Simulation summary

- orthorhombic Nb$_{5}$Ni(100) [No. 65], 9.1-Å-thick slab: HSE06 D(E) averaged from about 0.2 eV below to about 0.2 eV above E$_{F}$ 0.870 states/eV per atom
- IrPd3 [I4/mmm], (100) surface, 7.8 Å film: r2SCAN+SOC D(E) averaged from about 0.2 eV below to about 0.2 eV above E$_{F}$ 1.328 states/eV per atom
- Nb$_{2}$WMo$_{2}$S$_{10}$, sheet: HSE06 workfunction 6.1 eV
- RuWO5 [Pmma], (110) surface, 4.0 Å film: HSE06 workfunction 5.5 eV
- rhombohedral CaZn$_{2}$TeO$_{6}$ [No. 146]: PBEsol+D3(BJ) computed band gap 1.8 eV
- rhombohedral PtTe [No. 166], tin-on-platinum substitution (Sn$_{Pt}$), sublattice concentration 1/14: vdW-DF2 (remark: doubtful: it includes the strain energy of another functional's geometry) substitution energy 0.6 eV
- tetragonal Cd$_{5}$SSe$_{4}$ [No. 119]: TM computed largest energy gap near the Fermi level 0.817 eV, computed energy gap between occupied and unoccupied states 0.817 eV
- rhombohedral Sc$_{2}$SbSe [No. 166]: MACE-MPA-0 (machine-learned potential) elastic stiffness constant C$_{44}$ 60.19 GPa, ν (Hill average) 0.235, longitudinal sound speed in the polycrystalline material 4.777 km s⁻¹, speed of sound (shear waves, polycrystal) 2.811 km s⁻¹, Debye temperature from elastic constants 326.2 K